Simulation summary

compound	space group	system	theory	low-frequency dielectric constant
Ba2CdH6	Fm-3m	same cell size and shape as Ba2MgH6	PBEsol	19.1
Al2GaN4Y	Pmm2	uniaxial [010] strain of +1.2%	PBEsol	11.2